1. TiW8 [I4/mmm], (211) surface: r²SCAN surface energy 3.73 J/m²
2. (1 0 2) CaCdSi2P4 surface [I-4]: r²SCAN surface energy 0.72 J/m²
3. Ru2Ge3 [Pbcn], (120) surface: r²SCAN (remark: perhaps lowered by a distortion) surface energy 1.90 J/m²
4. (1 1 0) KCuO surface [I4/mmm]: r²SCAN+U surface energy 0.29 J/m²
5. (0 0 1) Ti3Te2 surface [I4/mmm]: r²SCAN+D4 surface energy 0.17 J/m²
6. (1 1 1) Tc5Si3 surface [I4/mcm]: r²SCAN surface energy 2.39 J/m²
7. (1 2 0) Fe2P3O10 surface [P21/m]: r²SCAN+U surface energy 0.76 J/m²
8. TiTa4Nb4 [I4/mmm], (100) surface: r²SCAN surface energy 2.32 J/m²